{"formula": "an extra Mo atom in amorphous Ti35Al15N50", "case": "relaxed from the largest voids, mean over sites", "xc": "RPBE on r2SCAN geometries", "remark": "not checked against measurements; a learned potential made the glass", "solution energy relative to bulk Mo [eV]": 1.45}
{"formula": "single gas-phase pair of neutral Ga and Y atoms", "case": "lowest electronic state found, classical scattering by the repulsive part of the potential, Y striking Ga at rest, by laboratory energy", "xc": "scalar-relativistic r2SCAN", "remark": "not checked against measurements", "nuclear stopping cross-section Sn(E) at E = 228 eV [eV Å²]": 479, "nuclear stopping cross-section Sn(E) at E = 683 eV [eV Å²]": 872, "nuclear stopping cross-section Sn(E) at E = 2275 eV [eV Å²]": 1590, "nuclear stopping cross-section Sn(E) at E = 6825 eV [eV Å²]": 2530}
{"formula": "a-InGaZnO4 functionalized with OH at 6.9 groups/nm²", "case": "surface Ga atom (bonded to 3 O, and to O of the adsorbate; 1.0 Å below the adsorbate-free surface's top heavy atom) beside adsorbed atomic O, coverage 0.86 per nm²", "xc": "PBEsol ΔSCF on r2SCAN+rVV10 geometries", "remark": "its lab check passed, but had no case like this; one small patch, and a learned potential made the glass; the surface is metastable, as it has a lower form; its calibration, in a metal, may not carry over; a bond of the surface opens", "BE(Ga 2p3/2) relative to E_vac of the surface prior to adsorption (single-line experimental calibration) [eV]": 1121.91}
{"formula": "the reaction SiH3Cl* → SiH2Cl* + H* on Si/Ti-terminated C54-TiSi2(131) (axes a < b < c)", "xc": "harmonic transition-state theory on rev-vdW-DF2", "remark": "this method missed its lab check on barriers; it probably has a faster way to split", "log10 of the forward rate coefficient in s⁻¹ at 200 °C": 13.0, "log10 of the forward rate coefficient in s⁻¹ at 300 °C": 13.1, "log10 of the forward rate coefficient in s⁻¹ at 400 °C": 13.1, "log10 of the site-normalized backward rate constant in s⁻¹ at unit coverages, 300 °C": 10.7, "log10 of the fraction of gas-phase collisions with the surface that lead to reaction at 300 °C": 0.0}
{"formula": "Mg_Ni substitutional defect in the first atomic layer of the Ni-terminated δ-Ni2Si(100) surface", "case": "axes b < a < c", "xc": "RPBE on rescaled rev-vdW-DF2 geometries", "remark": "the same calculation in rev-vdW-DF2 missed its lab check on pure metals; run without spin, though it may be magnetic", "solute segregation energy (zero at the corresponding site 4.4 Å deep, negative where this site is more stable) [eV]": -1.19}
{"formula": "the gas-phase reaction Ag(NEt2) → AgH + EtN=CHMe", "xc": "transition-state theory on CCSD(T)//PBE0-D3(BJ)", "remark": "not checked against measurements", "base-10 logarithm of the high-pressure limiting rate constant (in s⁻¹) at 200 °C": -3.7, "base-10 logarithm of the high-pressure limiting rate constant (in s⁻¹) at 300 °C": -0.7, "base-10 logarithm of the high-pressure limiting rate constant (in s⁻¹) at 400 °C": 1.5}
{"formula": "capacitor stack at 0 V (film: wurtzite AlN (0001), both electrodes: Zr-terminated ZrB2 (0001))", "case": "8 cation planes thick, AlB2-type ZrB2 strained to fit the film, abrupt single-domain model", "xc": "self-consistent HSE06 on r2SCAN+rVV10 geometries", "remark": "the same calculation in HSE06 missed its lab check; a hybrid is unreliable in the metal", "electron barrier height for polarization directed away from the interface [eV]": 0.80, "electron Schottky barrier height with polarization pointing toward the interface [eV]": 3.07, "p-type SBH (polarization away from the interface) [eV]": 4.92, "φBp at the interface where P points from the film into the electrode [eV]": 2.66}
{"formula": "unsupported 5-cation-layer (111) slab cleaved from ferroelectric o-HfO2 (Pca21)", "case": "polar axis c, with 4 × (O replaced by 2 F) on each face per 45 Å² cell", "xc": "PBEsol on r2SCAN+rVV10 geometries", "remark": "not checked against measurements", "parent bulk phase energy with the monoclinic (P21/c) bulk set to zero [meV per cation]": 60.0, "vacuum level on the side the polarization points toward minus that on the opposite side [eV]": -1.24}
{"formula": "cyclo[C(C(CH2)(CH3))CHCHC(CH3)(O)CHCH] adsorbed on Ru(10-11)", "xc": "optB88-vdW//rev-vdW-DF2", "remark": "the same calculation in rev-vdW-DF2 missed its lab check", "formation energy (gas-phase references: CH4, H2O, H2) [eV]": 6.56}
{"formula": "polar orthorhombic (Pca21) Hf0.5Zr0.5O2 with C on 12.5% of the cation sites", "case": "stress-free, one quasi-random Hf14Zr14C4O64 cell", "xc": "r2SCAN+rVV10", "remark": "not checked against measurements; uncertain, as one strain is very soft", "Hill-averaged bulk modulus [GPa]": 173, "VRH shear modulus [GPa]": 77}
{"formula": "gas-phase dissociative attachment (e + AcOH → OH⁻ + CH3CO)", "case": "parent molecule: acetic acid", "xc": "r2SCAN-D4//ωB97X-D3(BJ)", "remark": "not checked against measurements", "Eth (thermochemical, 0 K) [eV]": 2.91}
{"formula": "bilayer of α-In2Se3 (fourfold side down) on α-In2Se3 (fourfold side up) midway between AcBbA BcCaB and AcBbA CaAbC stacking", "case": "sites lettered from the bottom, anions in capitals", "xc": "rev-vdW-DF2 in Quantum ESPRESSO on VASP's geometries", "remark": "not checked against measurements; a layer's own planes slip at some shifts, so it may keep its form only by symmetry; sensitive to the choice of valence shells", "stacking energy relative to AcBbA BcCaB [meV per unit cell]": 18.04}
{"formula": "aqueous conversion of [Co(HO2)(H2O2)(O2)(H2O)3] (octahedral, quintet, ligand bound by 2 O and 1 OH, protonated at O ×2 and coordinated O) to [Co(HO2)3(H2O)3] (octahedral, singlet, ligand bound by 3 O, protonated at O ×3)", "case": "balanced by liquid water; ligand, in any protonation state: peroxide", "xc": "LC-ωPBE-D3(BJ)/SMD//B3LYP-D4 with no outer waters", "remark": "not checked against measurements; a ligand is largely a radical, so the oxidation state is only formal", "change in standard Gibbs free energy at 25 °C [kJ/mol]": 42.2}
{"formula": "monoanion [GeCl2(OH)3]⁻ in water solution", "case": "trigonal bipyramidal, singlet", "xc": "B3LYP-D4/C-PCM with no outer waters", "O–H bond length for the most positively charged H [angstrom]": 0.972, "zero-point energy correction [kJ/mol]": 113.6, "CN_Ge": 5}
{"formula": "reaction Co(iPr-amd)* → Co* + iPr-amd* on Co(0001)", "case": "iPr-amd: N,N'-diisopropylacetamidinate", "xc": "harmonic transition-state theory on optB88-vdW//rev-vdW-DF2", "remark": "the same calculation in rev-vdW-DF2 missed its lab check on barriers", "log10 of the forward rate coefficient in s⁻¹ at 200 °C": 6.7, "log10 of the forward rate coefficient in s⁻¹ at 300 °C": 7.7, "log10 of the forward rate coefficient in s⁻¹ at 400 °C": 8.4, "log10 of the site-normalized backward rate constant in s⁻¹ at unit coverages, 300 °C": 8.7}
{"formula": "zb-Ga0.75Sc0.25N:Gd with Gd on 16.7% of cation sites", "case": "stress-free, one quasi-random Ga28Sc12Gd8N48 cell", "xc": "r2SCAN+rVV10", "remark": "not checked against measurements", "energy relative to the wurtzite phase [meV per formula unit]": 73.4}
{"formula": "reaction MoH2(EtCp)2(g) + 14 H2O(g) → Mo(s) + 14 CO(g) + 24 H2(g)", "xc": "RPBE//rev-vdW-DF2", "remark": "this method missed its lab check, putting depositions too far uphill", "reaction energy (electronic) [eV]": 21.92, "ΔG at 200 °C with each gas at 1 bar [eV]": 2.40, "ΔG at 300 °C with each gas at 1 bar [eV]": -0.63, "ΔG at 400 °C with each gas at 1 bar [eV]": -3.70}
{"formula": "amorphous multicomponent oxide with In, Ga and Zn cations in a mole ratio of 1:3:6", "case": "Zn atom (neighbours O at 2.00, 2.02 and 2.06 Å; nearest metal Zn at 2.72 Å; 2.1 Å from the defect) at an O vacancy (charge +1; the missing O was bonded to 1 Ga and 3 Zn; nearest metals Zn at 1.8 Å, Zn at 2.1 Å, Zn at 2.3 Å, Ga at 2.7 Å and Zn at 2.9 Å)", "xc": "DFT (r2SCAN)", "remark": "a learned potential made the glass; this form is never the stable one in HSE06", "Ns↑ − Ns↓ in the atom's PAW sphere [electrons]": 0.069, "atomic p spin population (PAW sphere) [electrons]": 0.059, "atomic d spin population ρd within the PAW radius [electrons]": 0.002}
{"formula": "orthorhombic NbSn2", "sg": "Fddd", "case": "r2SCAN structure, axes a < b < c", "xc": "LAK + Boltzmann transport with a constant mean free path", "remark": "the same calculation in r2SCAN missed its lab check; a component's sign depends on the scattering that is assumed", "normal Hall coefficient at 295 K (low field along a, negative for n-type conduction) [×10⁻¹⁰ m³/C]": -1.43, "low-field ordinary Hall constant at 295 K for a field applied along the b direction (positive if hole-like) [×10⁻¹⁰ m³/C]": 2.95, "ordinary Hall resistivity per unit field ρH/B at 295 K for weak B along c (negative for electron-like conduction) [×10⁻¹⁰ m³/C]": -3.20, "ordinary Hall coefficient R0 in the weak-field limit at 295 K, averaged over directions (negative for electron-like carriers) [×10⁻¹⁰ m³/C]": -0.560}
{"formula": "titanium-doped HfO2 in the polar Pca2_1 phase, Ti on 3.12% of cation sites", "case": "stress-free, one quasi-random Hf31TiO64 cell, single domain, axis 1 the long one and 3 along the polarization as counted from fluorite", "xc": "DFT (r2SCAN)", "remark": "not checked against measurements", "d33 [pm/V]": -1.7, "d31 [pm/V]": -5.2, "d32 [pm/V]": -1.9, "d15 [pm/V]": -4.6, "d24 [pm/V]": 6.4, "effective piezoelectric coefficient d33,f of a clamped film along c [pm/V]": -3.56}
{"formula": "bare NiSi(010), in the setting Pnma, whose b is the shortest axis", "case": "reacted SiCl2 (split into ClSi (on Ni and Si) and Cl (on Si)), coverage 0.89 per nm²", "xc": "r2SCAN on r2SCAN+rVV10 geometries", "remark": "the thin slab distorts; the surface is metastable, as it has a lower form; other products may be lower", "Φ_(surface+adsorbate) [eV]": 5.18}
{"formula": "surface-fluorinated bixbyite In2O3(111) (F coverage: 3.4 atoms/nm²)", "case": "ligand transfer F* + BCl3 → Cl* + BFCl2, which hands Cl to a top In atom (originally bonded to 3 O and 3 F), 1.78 nm² cell", "xc": "r2SCAN+rVV10", "ZPE correction to the activation energy from the adsorbed state [eV]": -0.01, "ΔZPE‡ (separated reactants → TS) [eV]": 0.03, "zero-point correction to the adsorption energy before reaction [eV]": 0.05, "zero-point energy correction to the reaction energy, from separated reactants to separated products [eV]": 0.03}
{"formula": "Er-doped polar orthorhombic HfO2 (Pca2₁) with Er on 6.25% of cation sites and charge-compensating vacancies on 1.56% of O sites", "case": "(001) film at 0% biaxial strain, one quasi-random Hf30Er2O63 cell", "xc": "DFT-PBEsol", "remark": "not checked against measurements", "orientationally averaged static dielectric constant, clamped cell": 22.2, "εzz^S (static, z along the film normal)": 22.8, "tr(ε∞)/3": 5.07, "static k value along the long a-axis at fixed strain": 19.8, "ε22^S (static)": 24.0, "κ along the polar axis c (static, fixed strain)": 22.8}
{"formula": "gas-phase reaction SiCpMe3 → SiMe3 + Cp", "xc": "a collision-limit estimate on r2SCAN-D4//PBE0-D3(BJ)", "remark": "not checked against measurements", "log10 of an upper bound on the high-pressure rate constant in s⁻¹ at 200 °C": -12.7, "log10 of an upper bound on the high-pressure rate constant in s⁻¹ at 300 °C": -7.0, "log10 of an upper bound on the high-pressure rate constant in s⁻¹ at 400 °C": -3.1}
{"formula": "decomposition of chemisorbed or physisorbed CH3NH2 to surface-bound CH3NH and H on Al/Co-terminated CoAl(110)", "xc": "rev-vdW-DF2", "remark": "this method missed its lab check", "energy barrier for the surface reaction from the adsorbed initial state [eV]": 0.91, "transition-state energy relative to the gas-phase reactant [eV]": -0.20}
{"formula": "a-Na2Si2O5", "case": "reaction Na-O + H2O → Na-OH + H-O of one molecule with one Na-O bond, lowest found in a search over such bonds", "xc": "r2SCAN+rVV10", "remark": "this method missed its lab check on reaction energies; a learned potential made the glass; the search is unsure in glasses with a metal; the product is barely a minimum", "net reaction energy E_rxn (reference: molecule in vacuum and empty glass matrix, negative values favorable) [eV]": -1.05}
{"formula": "ligand-exchange pathway from MoOCl3 + Si2H6 to MoH(O)Cl2 + SiH3SiH2Cl in the gas phase", "xc": "transition-state theory with Eckart tunneling on PBE0-D3(BJ)//ωB97X-D3(BJ)", "remark": "not checked against measurements", "log10 rate constant (cm3 molecule-1 s-1, 100 °C, high-P limit)": -21.6, "log10 rate constant (cm3 molecule-1 s-1, 200 °C, high-P limit)": -20.2, "log10 rate constant (cm3 molecule-1 s-1, 300 °C, high-P limit)": -19.2, "log10 rate constant (cm3 molecule-1 s-1, 400 °C, high-P limit)": -18.5}
{"formula": "GaSb-I", "case": "substitutional Al on the Ga site, neutral, 1e20 defects/cm³, 300 K, relaxation-time approximation", "xc": "r2SCAN + T-matrix and Boltzmann transport", "remark": "this method missed its lab check", "50% accumulation frequency of the lattice thermal conductivity [THz]": 1.2, "cutoff phonon mean free path for 50% accumulation of κ_lat [nm]": 590}
{"formula": "gas-phase reaction TiF4 + NH3 → TiF3(NH2) + HF", "xc": "ωB97M(2)//PBE0-D3(BJ)", "remark": "not checked against measurements; the saddle lies below the separated products; the barrier from the reactants' complex may be much higher", "single-step enthalpy barrier at 298 K from separated reactants [kJ/mol]": 78.7}
{"formula": "the gas-phase dissociation SnFCl⁻ → SnCl⁻ + F", "xc": "ωB97M-V//ωB97X-D3(BJ)", "remark": "not checked against measurements", "0 K dissociation energy [eV]": 5.12}
{"formula": "cubic InAs", "sg": "F-43m", "case": "intrinsic stacking fault (ISF) on (111), with 10×10²⁰ free holes per cm³", "xc": "DFT (r2SCAN)", "remark": "not checked against measurements", "planar fault energy [mJ/m²]": 28.8}
{"formula": "lutetium vacancy at a C15-structured Al2Lu surface with (111) orientation and an outermost Al layer", "case": "ideal cut, lowest-energy termination", "xc": "RPBE", "remark": "not checked against measurements", "effective formation energy for the stoichiometric composition of the bulk at 300 °C, relative to that bulk [eV]": 2.40}